Computed values

Task: estimate the vdW-DF2 result for a neutral Ni interstitial in Y5Ni2Bi (Fmmm) (32-atom cell).
Answer: near-Fermi-level density of states (DOS, window half-width ≈ 0.4 eV) 0.996 states/eV per atom

Task: estimate the AM05 result for a rhombohedral LaPdCuGa(11-20) slab (R3m, rhombohedral) (film thickness 6.5 Å) (remark: doubtful: it includes the strain energy of another functional's geometry).
Answer: surface energy 1.32 J m⁻²

Task: estimate the r2SCAN+D3(BJ)-ATM result for a Sb atom occupying a S lattice site (site 1 of 3) in trigonal In5Ga3Se5S3 (P3m1, trigonal) (1 out of 9).
Answer: net magnetic moment of the simulation cell (spin only) 1 Bohr magnetons and maximum site-projected spin moment 0.238 Bohr magnetons

Task: estimate the LDA result for Au2SiO3 (Cc) (remark: doubtful: it relaxed to a cell whose proportions differ from the given one's by over 8%).
Answer: CBM effective mass 1.01 mₑ

Q: What does HSEsol give for a monoclinic CoCu7(010) slab (P21/m, monoclinic) (film thickness 5.0 Å) (remark: doubtful)?
A: The electron work function is 4.35 eV.

Q: What does MGGAC give for tetragonal Mg3Sc4Hf (P4/mmm, tetragonal)?
A: The calculated VBM–CBM gap is 0.00 eV.

Q: What does PBEsol+SOC give for a CuAl2-type Cr2B(100) slab (film thickness 5.1 Å) (remark: doubtful: the result may owe much to the strain of another method's geometry)?
A: The net magnetic moment μ is 0.91 μB per atom.

Q: What does HSE give for a neutral Ta vacancy in ZnTa2N4 (Fd-3m) (28-atom cell) (remark: doubtful: the moment doesn't fit the electron count, so bands are partly filled on this k-mesh)?
A: The calculated HOMO-LUMO energy gap ΔEHL is 0.000 eV, the net magnetic moment of the simulation cell (spin only) is 2.75 Bohr magnetons and the maximum site-projected spin moment is 0.490 Bohr magnetons.

Q: What does GGA-PBEsol give for CaLaCo4P4 (P4/mmm)?
A: The near-Fermi-level density of states (DOS, window half-width ≈ 0.2 eV) is 0.643 states/eV per atom, the DOS spin polarization near EF is 30.09 %, the Hill-averaged shear modulus GH is 71.85 GPa, the VRH Young's modulus is 180.6 GPa, the C11 is 254.4 GPa and the C12 is 55.21 GPa.

Task: estimate the optB88-vdW result for a tetragonal YIrPtSi2(100) slab (P4/nmm, tetragonal) (film thickness 4.1 Å).
Answer: near-Fermi-level density of states (DOS, window half-width ≈ 0.2 eV) 0.762 states/eV per atom

Q: What does PET-OMat-S (machine-learned potential) give for tetragonal MgAg5Bi2Se8 (P-42m, tetragonal) (intermediate pair configuration)?
A: The pair interaction energy (negative = attractive) is -0.033 eV.

Task: estimate the DD-r2SCANH result for a neutral Mg-on-Hf antisite in rhombohedral MgHfO3 (R-3, rhombohedral) (70-atom simulation cell).
Answer: calculated width of the largest electronic gap close to EF 5.266 eV, net magnetic moment of the simulation cell (spin only) 2 Bohr magnetons and maximum site-projected spin moment 0.467 Bohr magnetons

Q: What does GGA-PBEsol give for monoclinic Fe6Ga2Al (C2/m, monoclinic)?
A: The net magnetic moment μ is 1.47 μB per atom.

Task: estimate the r²SCAN result for a tetragonal ordered W1.5Mo0.5Cr(110) slab (P4/mmm, tetragonal) (film thickness 6.5 Å).
Answer: near-Fermi-level density of states (DOS, window half-width ≈ 0.2 eV) 0.860 states/eV per atom

Task: estimate the HSE result for Mg2SnSiAs4 (I-4).
Answer: density 4.046 g cm⁻³, average nearest-neighbor distance 2.455 angstrom, a-axis lattice constant 5.988 angstrom, lattice parameter c 11.33 angstrom, Si–neighbour distance averaged over the 4 closest atoms 2.358 angstrom and Sn–neighbour distance averaged over the 4 closest atoms 2.610 angstrom

Task: estimate the GGA-PBEsol result for an In atom occupying an Al lattice site (3-fold site) in hexagonal IrAl3 (P63/mmc, hexagonal) (with 1.85% indium) (remark: doubtful: the cells may differ in a second way, such as a distortion that only some of them made, so their differences needn't come from the stated change).
Answer: near-Fermi-level density of states (DOS, window half-width ≈ 0.4 eV) 0.221 states/eV per atom

Task: estimate the rev-vdW-DF2 result for a monoclinic AuAlS2(001) slab (C2/c, monoclinic) (film thickness 14.6 Å).
Answer: VBM depth below vacuum 5.78 eV

Task: estimate the GAM result for the (001) surface of HfZr2 (Cmcm) (5.1 Å film).
Answer: electron work function 3.98 eV

Task: estimate the HSE12s result for In substituting for Ga (next to 2 Ga and 1 Zn) in Y3Zn2Ga4 (C2/m) (1 in 12).
Answer: near-Fermi-level density of states (DOS, window half-width ≈ 0.4 eV) 0.382 states/eV per atom

Q: What does GGA-PBEsol give for the neutral Mo vacancy (site 1 of 2) in trigonal NbW3Mo2C3 (P3m1, trigonal) (relative to the pure elements, supercell of 36 atoms)?
A: The defect formation energy is 4.07 eV.

Q: What does HSE give for the (100) surface of CdZn4SeTe4 (Imm2) (4.3 Å film)?
A: The VBM depth below vacuum is 6.01 eV.

Q: What does r2SCAN+SOC give for a Hg atom occupying an In lattice site (next to 2 Sb and 2 Te) in tetragonal AgIn3Sb2Te2 (P-4m2, tetragonal) (1 out of 12)?
A: The ΔE_sub is 0.79 eV.

Task: estimate the LDA result for a Sn atom occupying an As lattice site in tetragonal B2PAs (I-42d, tetragonal) (1 out of 10).
Answer: calculated width of the largest electronic gap close to EF 1.079 eV and calculated HOMO-LUMO energy gap ΔEHL 0.000 eV

Task: estimate the PET-MAD-S 1.6 (machine-learned potential) result for orthorhombic Hf2TiMo9 (Immm, orthorhombic).
Answer: bulk modulus B 181 GPa